Calculated properties

amorphous phase of InGaZnO4 (270 K/ps quench), Zn atom (bonded to 4 O; 3.96 Å from the defect) at interstitial H (charge +1; as a hydroxyl; nearest metals Ga at 2.5 Å, Zn at 2.5 Å, Ga at 2.7 Å, Ga at 3.4 Å and In at 3.4 Å) / DFT (r2SCAN) (remark: such values missed their lab check; a learned potential made the glass) / nuclear quadrupole coupling constant C_Q of ⁶⁷Zn: -17.0 MHz / asymmetry η_Q of the quadrupole coupling tensor: 0.61